* Zr$_{2}$SSe$_{3}$ [P$\bar{3}$m1, #164]: rVV10 (remark: without LO-TO splitting) top optical phonon 294 cm-1